Computed values

According to DFT-r2SCAN, triclinic Ru4SbAs3S4 (space group P1, no. 1) has a hole eff. mass (directional harmonic avg.) of 1.105 m_e and a mixing enthalpy with respect to P21 RuAsS and P21 RuSbS of 30.72 meV/atom.
According to DFT-PBEsol, monoclinic AgLaSrSe3 (space group P21/m, no. 11) has a hole eff. mass (directional harmonic avg.) of 0.440 m_e.
At the DFT-PBEsol level, monoclinic Al4CdSbAsP2Se (space group Pm, no. 6) shows a hole eff. mass (directional harmonic avg.) of 0.306 m_e and a mixing enthalpy with respect to Pm CdAl4SbAs3Se and Pm CdAl4SbP3Se of -0.221 meV/atom.
At the GAM level, tetragonal Zr2N2O (space group I4/mmm, no. 139) (remark: doubtful) shows a hole eff. mass (directional harmonic avg.) of 0.777 m_e.